Calculated properties

gaseous Pt(CO)3(py), py: pyridine by PBE0-D3(BJ) => dipole moment 6.18 D, HOMO energy -6.77 eV, computed HOMO-LUMO gap 5.09 eV, zero-point energy 298.9 kJ/mol, standard entropy at 298 K 513 J/(mol K), harmonic wavenumber of the strongest infrared band 2098 cm-1
gas-phase dissociative electron attachment e⁻ + GeMe3(SiMe3) → GeMe2(SiMe3) + CH3⁻ by PBE0-D3(BJ)//ωB97X-D3(BJ) (remark: not checked against measurements) => thermochemical threshold energy at 0 K 3.25 eV